DFT results

v2-sregTM gives Br4 Fr3 K1 [Cmmm] (uniaxially strained by +3% along [010]) an electron band mass of 0.37 m0.